{"formula": "Cs2OsO2F4", "sg": "C2/m, no. 12", "case": "(010)-oriented surface, 12.6 Å film", "xc": "HSE06", "conduction band minimum below the vacuum level [eV]": 3.32}
{"formula": "In3As2Sb", "sg": "Cmc21, no. 36", "case": "(110)-oriented surface, 8.6 Å film", "xc": "HSE06", "conduction band minimum below the vacuum level [eV]": 3.71}
{"formula": "Zr3TiSe8", "sg": "R-3m, no. 166", "case": "free-standing 2D crystal, 2 layers", "xc": "r2SCAN+D3(BJ)", "conduction band minimum below the vacuum level [eV]": 5.45}
{"formula": "CdGa4Sb4S", "sg": "R3m, no. 160", "case": "(11-20)-oriented surface, 4.3 Å film", "xc": "HSE06", "conduction band minimum below the vacuum level [eV]": 3.53}